DFT results

InAlSe2Te in Cm by r²SCAN+rVV10 -> density of states within about 0.2 eV of the Fermi level 0.046 states/eV per atom
AgCuAsO4 in I-4 by DFT-r2SCAN -> magnetic moment 0.14 μB per atom